DFT results

cobalt monoboride [P-6m2, hexagonal] (constrained to the RuB lattice) was studied in WC, where its density of states within about 0.2 eV of the Fermi level equals 0.703 states/eV per atom, its mean Fermi velocity equals 2.585 10⁵ m/s, its spin polarisation near the Fermi level equals -19.18 % and its largest spin moment on one atom equals 0.418 μB.
Within DFT (LDA), WNi3AlGa [P4mm] is found to have a density of states within about 0.2 eV of the Fermi level of 0.614 states/eV per atom.